Computed values

DFT-LDA run on FeN2Sr (Cmce, no. 64), under biaxial strain of +2.25% in the (100) plane finished: electronic DOS in a window of about ±0.4 eV centered on the Fermi energy = 0.625 states/eV per atom
PBEsol+SOC run on Br6FeNaRb2 (Fm-3m, no. 225), in the Cs2NaFeBr6 lattice finished: net spin moment = 0.50 μB/atom
GGA-PBEsol run on SrCaTiO4 (Cmcm) finished: volume per atom = 12.9 Å³ per atom
MS1 run on As6Cu4N12O (I-43m, no. 217) finished: maximum atom-resolved spin moment = 0.597 Bohr magnetons
DFT-LDA run on SiAs (R3m) finished: c33 = 28.48 GPa, c44 = 14.91 GPa, Poisson's ratio (Voigt–Reuss–Hill average) = 0.212
MEAM (force field) run on V3Co7 (C2/m), -1% biaxial strain in the (100) plane finished: volume per atom = 11.2 Å³ per atom
PET-OMat-S (machine-learned potential) run on Ga2InSb3 (Imm2, no. 44) finished: E_form = -0.12 eV per atom
DFT-LDA run on AlBiS (Cmc2_1, no. 36), under biaxial strain of -3% in the (001) plane finished: electronic DOS in a window of about ±0.2 eV centered on the Fermi energy = 0.138 states/eV per atom
GGA-PBEsol run on Ni4SbZr (F-43m, no. 216), under biaxial strain of +1.2% in the (001) plane finished: volume per atom = 13.5 Å³ per atom
HSE run on Hg2Mg4STe5 (P3m1, no. 156), under an applied pressure of 1 GPa finished: volume per atom = 25.1 Å³ per atom
HSE run on AgAl3Pr (I4mm, no. 107), under biaxial strain of +1.5% in the (100) plane finished: calculated energy band gap = 0.00 eV
PBE0 run on Hg2SSe3Zn2 (R3m, no. 160) finished: calculated energy band gap = 1.18 eV
r²SCAN run on Cl3FK2V (Immm, no. 71), magnetic moments reversed on every other (110) plane (remark: doubtful) finished: ΔE with respect to the FM-initialized state = -37.10 meV per V atom
AM05 run on cubic O3SnTi (Pm-3m, no. 221), Pmmm prior to relaxation finished: volume per atom = 12.0 Å³ per atom
GGA-PBEsol run on SbNiF6 (R-3) (remark: doubtful: two programs disagree under PBEsol) finished: R at 589 nm = 43.72 %
r²SCAN run on RbKCl2F12 (R-3), +2% biaxial strain in the (11-20) plane, other dimensions held (remark: doubtful: two programs disagree under PBEsol) finished: conduction-band effective mass = 4.81 m_0